Cs2LiAlCl6 (space group Fm-3m)
functional: r²SCAN
magnetic moment per atom: 0.00 μ_B/atom

Cs2ZnSb4 (space group I-42d)
functional: GGA-PBE
magnetic moment per atom: 0.00 μ_B/atom

Be3 Cu2 Sr1 (space group P6/mmm)
functional: r²SCAN
magnetic moment per atom: 0.13 μ_B/atom

Ba2 Mg1 S4 Zn1 (space group Cm)
functional: r²SCAN+rVV10
magnetic moment per atom: 0.00 μ_B/atom

Ga1 Zn1 (space group R-3m)
functional: r²SCAN+rVV10
magnetic moment per atom: 0.00 μ_B/atom

Mg1 Tl3 (space group Imm2)
functional: r²SCAN
magnetic moment per atom: 0.00 μ_B/atom

Bi1 N1 Zr2 (space group P63/mmc)
functional: r²SCAN+rVV10
magnetic moment per atom: 0.00 μ_B/atom

AgBiSeS (space group Cmc21)
functional: r²SCAN+D4
magnetic moment per atom: 0.00 μ_B/atom